Formula & Case & Theory & Remark & Harmonic frequency ω [cm⁻¹] \\
\hline
alpha-cristobalite SiO$_2$ (101) surface carrying 4.9 × 10¹⁴ single silanols/cm² & band of the bend of OH bonded to Si (mixed with the Si-O stretch of OH bonded to Si; motion of the slab's own bonds; the 2nd highest in wavenumber of 3 such; one mode per cell) at the reacting site before the step Ge-O-H* + Hf(NMe2)4 → Ge-O-Hf(NMe2)3* + HNMe2 (earlier: GeCl4 binds at O-H and loses Cl as HCl, then H2O replaces the grafted group's Cl with OH, releasing HCl (three times)), 1.6 nm² surface cell & rev-vdW-DF2 & such values missed their lab check in r2SCAN+rVV10 & 988 \\